Simulation summary

Within DFT-r2SCAN, As substituting for Si at the metastable form of the coincidence interface of Si-terminated NiSi2(111) with N-terminated TiN(111) (Si replaced by a solute atom 1.2 Å from the interface, coverage one solute per 0.88 nm², 7 and 12 surface cells matched, relative rotation 10.9°, TiN strained -2.8% and -2.8%) (remark: not checked against measurements; an idealized interface, with no sites tried inside the TiN; the clean interface may be only metastable) is found to have a ΔE$_{seg}$ from a substitutional site in bulk NiSi$_2$ (negative = attractive) of -0.28 eV.